bare TiN(100) against amorphous SiO2 terminated by 4.1 OH per nm², initial uptake of MoCl5 after the inhibitor butanal (100 Pa; a layer with a one-molecule gap in each cell wherever it stays), precursor supplied at 10 Pa
functional: transition-state theory on r²SCAN+rVV10 (no better than guessing on published processes)
remark: this method missed its lab check on sticking probabilities; first steps on ideal surfaces, not a film's selectivity; one patch of a glass that a learned potential made; the slab has a lower form; this approach missed its lab check on selectivity; uptake on SiO2 may be too low; uptake on TiN(100) may be too high
log₁₀ of the uptake-rate ratio of TiN(100) to SiO2 at 250 °C: 1.0
log₁₀ of the uptake-rate ratio of TiN(100) to SiO2 at 400 °C: 1.8
log₁₀ of the uptake-rate ratio of TiN(100) to SiO2 at 550 °C: 2.1